DFT results

compound & space group & case & functional & remark & E_vac − E_CBM [eV] \\
\hline
orthorhombic yttrium orthoferrite & Pnma & (001) facet, 7.7 Å film & HSE06 & doubtful: the run may have ended in a false, metastable or unconverged electronic or spin state & 3.1 \\
YFBr2 & - & neutral Y vacancy defect in a sheet, 36-atom cell & HSE12s & doubtful: the run may have ended in a false, metastable or unconverged electronic or spin state & 6.0 \\
Ga5AlN3Sb3 & Cm & (010) facet, 5.6 Å film & TASK & - & 3.7 \\
TiMo2S3Se3 & Cm & two-dimensional crystal, 1 layer & HSE06+D3 & doubtful & 5.4 \\
MgCdHgS3 & Imm2 & (010) facet, 4.1 Å film & HSE06 & - & 3.6 \\
cesium monouranate & I4/mmm & (100) facet, 10.9 Å film & HSE06 & - & 1.2 \\
Ge2O3 & - & Se-on-O substitution in a sheet, 1 in 18 & HSEsol & doubtful & 2.2 \\
thorium(IV) sulfide & Fm-3m & (111) facet, 11.4 Å film & HSE06 & - & 3.3 \\
GeSiC & I41md & (110) facet, 14.2 Å film & vdW-DF2 & - & 5.2 \\
Pt3Se4Te2 & Cm & two-dimensional crystal, 1 layer & r²SCAN+D3(BJ) & doubtful & 4.0 \\
Ca3FeN3 & Cmcm & (001) facet, 7.4 Å film & MS1 & - & 2.9 \\
Ba2VO4 & I4/mmm & (001) facet, 19.9 Å film & HSE06 & doubtful: this k-mesh is coarse for a metal & 0.7 \\
AsNbO4 & P-1 & sheet, 2 layers & MS-B86bl & - & 3.2 \\
silver tellurite & P21/c & (001) facet, 10.8 Å film & HSE12s & - & 2.8 \\
K3OBr & P4/mbm & (100) facet, 10.9 Å film & PBEsol & - & 1.0 \\
calcium pyroniobate & C2/m & (110) facet, 16.4 Å film & r²SCAN+rVV10 & - & 2.7 \\
LaLuO3 & P63/mmc & (11-20) surface, 7.6 Å film & TM & - & 1.9 \\
MgZnO2 & Pmma & (100) surface, 6.4 Å film & HSE06 & - & 2.2 \\
Ge5Si & P21/m & (010) facet, 4.0 Å film, hydrogen-capped & SCAN & - & 2.9 \\
NaAsS2 & C2/c & (001) facet, 5.5 Å film & r2SCAN & - & 4.0 \\
RuPS & P21/c & (100) facet, 5.3 Å film & HSE06 & - & 4.8 \\
Pb5SSe4 & I4/m & (110) surface, 13.6 Å film & WC & - & 3.7 \\
MgCd2S3 & Cmc21 & (100) surface, 6.1 Å film & PBEsol & - & 3.8 \\
K2CdSnS4 & I-42m & (100) facet, 15.4 Å film & HSE12s & - & 3.4 \\